Zn4Sb2S7 in Imm2
functional: r2SCAN+rVV10
theoretical density: 4.09 g/cm³
atomization energy per atom: 3.25 eV per atom